Calculated properties

When an O atom (neighbours Zn at 1.98 Å (which has 4 O), In at 2.11 Å (5 O), In at 2.11 Å (6 O)) in amorphous oxide with a metal composition of In:Ga:Zn = 2:3:1 (quenched, defect-free, sample ID 8, 1 eV broadening applied, energy calibrant: measured ZnO peak) is calculated with r2SCAN with a full core hole (remark: such values missed their lab check; a learned potential made the glass), the location of the 5th of 5 maxima in the O K-edge absorption cross-section is 544.0 eV.